| compound | symmetry | method | result |
|---|---|---|---|
| Nb3AsS3 | P63/m | DFT-r2SCAN | minimum niobium–sulfur bond distance d_min 2.48 Å; minimum niobium–arsenic bond distance d_min 2.64 Å |
| RaCl2·2H2O | P21/c | DFT-r2SCAN | minimum oxygen–hydrogen bond distance d_min 0.97 Å; minimum hydrogen–chlorine bond distance d_min 2.15 Å; minimum radium–oxygen bond distance d_min 2.92 Å |
| Cs2SiBrCl5 | I4mm | r2SCAN+rVV10 | minimum silicon–chlorine bond distance d_min 2.22 Å; minimum silicon–bromine bond distance d_min 2.44 Å; minimum cesium–chlorine bond distance d_min 3.60 Å |
| BaCuFeAmO5 | P4mm | r2SCAN+U | minimum iron–oxygen bond distance d_min 1.85 Å; minimum copper–oxygen bond distance d_min 1.96 Å; minimum americium–oxygen bond distance d_min 2.44 Å; minimum barium–oxygen bond distance d_min 2.78 Å |
| KSi2P3 | C2/c | DFT-r2SCAN | minimum silicon–phosphorus bond distance d_min 2.23 Å; minimum potassium–phosphorus bond distance d_min 3.29 Å |
| Sc2ZrRh3 | P4/mmm | DFT-r2SCAN | minimum scandium–rhodium bond distance d_min 2.79 Å; minimum zirconium–rhodium bond distance d_min 2.80 Å |
| Ba2Mg9In3 | C2/c | DFT-r2SCAN | minimum magnesium–indium bond distance d_min 2.97 Å; nearest-neighbour spacing d(Mg–Mg) 3.02 Å; minimum barium–magnesium bond distance d_min 3.51 Å |
| TbNiGe3 | Cmmm | DFT-r2SCAN | minimum nickel–germanium bond distance d_min 2.28 Å; minimum terbium–germanium bond distance d_min 3.06 Å |
| C30H22 | P-1 | r2SCAN+rVV10 | minimum carbon–hydrogen bond distance d_min 1.08 Å; nearest-neighbour spacing d(C–C) 1.39 Å |
| La2IrAu3Ge4 | P4mm | DFT-r2SCAN | minimum iridium–germanium bond distance d_min 2.42 Å; minimum gold–germanium bond distance d_min 2.50 Å; minimum lanthanum–germanium bond distance d_min 3.32 Å; minimum lanthanum–gold bond distance d_min 3.38 Å |
| ordered Cs0.5K1.5InCl3 | C2/m | r2SCAN+rVV10 | minimum indium–chlorine bond distance d_min 2.98 Å; minimum potassium–chlorine bond distance d_min 3.03 Å; minimum cesium–chlorine bond distance d_min 3.36 Å |
| MgNiIr2 | Cm | DFT-r2SCAN | minimum magnesium–nickel bond distance d_min 2.57 Å; minimum nickel–iridium bond distance d_min 2.57 Å; nearest-neighbour spacing d(Ir–Ir) 2.60 Å |
| Li4NiV3(PO4)4 | Pm | r2SCAN+U | minimum phosphorus–oxygen bond distance d_min 1.52 Å; minimum nickel–oxygen bond distance d_min 2.05 Å; minimum lithium–oxygen bond distance d_min 2.07 Å; minimum vanadium–oxygen bond distance d_min 2.12 Å |
| Sr2GdNbO6 | P21/c | DFT-r2SCAN | minimum niobium–oxygen bond distance d_min 2.00 Å; minimum gadolinium–oxygen bond distance d_min 2.28 Å; minimum strontium–oxygen bond distance d_min 2.50 Å |
| NaLuRuH6 | F-43m | DFT-r2SCAN | minimum ruthenium–hydrogen bond distance d_min 1.69 Å; minimum lutetium–hydrogen bond distance d_min 2.43 Å; minimum sodium–hydrogen bond distance d_min 2.43 Å |
| Cs6HfS4 | P63mc | r2SCAN+rVV10 | minimum hafnium–sulfur bond distance d_min 2.40 Å; minimum cesium–sulfur bond distance d_min 3.54 Å |
| BaAgCu2Cl6 | P-1 | r2SCAN+U+rVV10 | minimum copper–chlorine bond distance d_min 2.19 Å; minimum silver–chlorine bond distance d_min 2.55 Å; minimum barium–chlorine bond distance d_min 3.05 Å |
| Pd8AlSb2 | C2/m | DFT-r2SCAN | minimum palladium–aluminum bond distance d_min 2.56 Å; minimum palladium–antimony bond distance d_min 2.62 Å |
| SrLaCuTeSe2 | Cmcm | r2SCAN+rVV10 | minimum copper–selenium bond distance d_min 2.46 Å; minimum copper–tellurium bond distance d_min 2.66 Å; minimum lanthanum–selenium bond distance d_min 2.99 Å; minimum strontium–selenium bond distance d_min 3.15 Å |
| Rb2Fe2O(AsO4)2 | Pnma | r2SCAN+U | minimum arsenic–oxygen bond distance d_min 1.65 Å; minimum iron–oxygen bond distance d_min 1.92 Å; minimum rubidium–oxygen bond distance d_min 2.70 Å |
| Ca3Pt2Ag | Cmmm | DFT-r2SCAN | minimum calcium–platinum bond distance d_min 2.97 Å; minimum calcium–silver bond distance d_min 3.06 Å |
| ScMgCu2 | P63/mmc | DFT-r2SCAN | nearest-neighbour spacing d(Cu–Cu) 2.50 Å; minimum magnesium–copper bond distance d_min 2.64 Å; minimum scandium–copper bond distance d_min 2.68 Å |
| Sr3CeTh2N6 | C2/m | DFT-r2SCAN | minimum cerium–nitrogen bond distance d_min 2.46 Å; minimum thorium–nitrogen bond distance d_min 2.49 Å; minimum strontium–nitrogen bond distance d_min 2.74 Å |
| La2Am | R-3m | DFT-r2SCAN | minimum lanthanum–americium bond distance d_min 3.67 Å |